Calculated properties

Compound, Symmetry, System, Method, Surface formation energy [J/m2]
Au3Cu, Pmmm, "(110) surface, 4.1 Å film", DFT-r2SCAN, 1.17